Calculated properties

Experiment gives CoO (Fm-3m) a Curie-Weiss temperature of -330 K (MgO type).
Task: estimate the r2SCAN+U fit to orders result for rocksalt cobalt(II) oxide (transition: Néel).
Answer: molecular-field Néel point (fit to ordered spin states) 351 K, θ$_{CW}$ (fit to energies of magnetic configurations) -198 K, magnon band width W$_{mag}$ (fit to spin configurations) 68 meV and magnon velocity v$_m$ by energy-mapping analysis 19.7 km s⁻¹

As measured, LaCrO3 (Pnma) has a Curie-Weiss temperature of -430 K (orthorhombic distorted perovskite, magnetic susceptibility).
Task: estimate the r2SCAN fit to orders result for orthorhombic lanthanum chromite (transition: Néel).
Answer: molecular-field Néel point (fit to ordered spin states) 296 K, θ$_{CW}$ (fit to energies of magnetic configurations) -335 K, magnon band width W$_{mag}$ (fit to spin configurations) 52 meV and magnon velocity v$_m$ by energy-mapping analysis 18.1 km s⁻¹